Calculated properties

SiBrN(CH3)2 adsorbed on Si-terminated Mo5Si3(110) / rev-vdW-DF2 (remark: this method missed its lab check) / formation energy referenced to gas-phase CH4, NH3, SiH4, HBr and H2 -0.62 eV
[Ru(H2PO4)2(H2O)4]⁺(aq) = [Ru(H2PO4)2(OH)(H2O)3](aq) + H⁺(aq), ligand, in any protonation state: phosphate / r²SCAN-D4/SMD//B3LYP-D4 with 12 explicit outer waters (remark: the same calculation in ωB97M-V/SMD missed its lab check; the method's mean absolute error on like measurements is 2.6 log units) / pKa (25 °C) 4.7
amorphous Ga-Zn oxide (Ga:Zn = 1:1), Ga atom (bonded to 4 O; 3.65 Å from the defect) at an O vacancy holding one H (charge +1; as H on metal; the missing O was bonded to 2 Ga and 1 Zn; nearest metals Ga at 1.8 Å, Zn at 2.1 Å, Ga at 2.8 Å, Zn at 2.9 Å and Ga at 3.2 Å) / r²SCAN (remark: not checked against measurements; a learned potential made the glass; without the cell's charged background, about 0.2 eV higher per unit of positive charge; with the core hole its sign may differ) / Ga 1s BE shift (initial state only) vs. mean Ga BE of the defect-free film 0.65 eV / change in the atom's initial-state Ga 1s binding energy on introducing the defect -0.04 eV
amorphous InGaO_x (In/Ga = 3/1), O atom (of a hydroxyl; neighbours In at 2.13 Å (which has 6 O), Ga at 2.20 Å (5 O), In at 2.25 Å (6 O); H at 0.974 Å; 0.97 Å from the defect) at interstitial H (charge +1; as a hydroxyl; nearest metals Ga at 2.2 Å, In at 2.6 Å, In at 2.6 Å, In at 2.7 Å and In at 2.7 Å) / r²SCAN (remark: such values missed their lab check; a learned potential made the glass) / nuclear quadrupole coupling constant C_Q of ¹⁷O -5.93 MHz / electric-field-gradient (EFG) asymmetry η 0.45
amorphous In-Zn-O (In:Zn = 1:5) containing one interstitial O2 molecule / r²SCAN (remark: a learned potential made the glass; not checked against measurements, and a related check on crystals missed) / standard deviation of the (0/-2) charge transition level across sites adjacent to voids 0.23 eV / standard deviation of the (0/-1) charge transition level across sites adjacent to voids 0.26 eV
SiO2(101) (α-cristobalite, 4.9 single silanols/nm²), band of the O-H stretch of weakly hydrogen-bonded OH bonded to Si (the 3rd highest in wavenumber of 3 such; one mode per cell) at the reacting site after the step Hf-O-H* + ZrCl4 → Hf-O-ZrCl3* + HCl (earlier: HfCl4 binds at O-H and loses Cl as HCl, then H2O replaces the grafted group's Cl with OH, releasing HCl (three times)), 1.6 nm² cell / PBEsol (remark: not checked against measurements; the product may have lower forms) / out-of-plane IR intensity per cell 340 km/mol
(100)-oriented Si0.5Ge0.5 in the 2×1 dimer reconstruction with one chemisorbed H at every dimer atom, F atom (in F5W; bonded to W; one of 5 alike) of the adsorbed product of the step Si-H* + WF6 → Si-WF5* + HF, coverage 0.82 per nm² / r²SCAN ΔSCF on r²SCAN+rVV10 geometries (remark: not checked against measurements; one random arrangement of the alloy; the product may have lower forms) / F 1s binding-energy shift excluding final-state relaxation, relative to F bound to W in gaseous WF6 -1.24 eV
supported Fe_3 cluster on 1L HfS2 (1T polytype), lowest form found, unreacted with the surface / rev-vdW-DF2 (remark: the same calculation in r2SCAN+rVV10 missed its lab check; a much lower form may have been missed; rests on an intact structure that is metastable against reacting with the surface; the heaped form may be barely stable, or a saddle) / energy cost of splitting off one atom as an isolated adatom 0.04 eV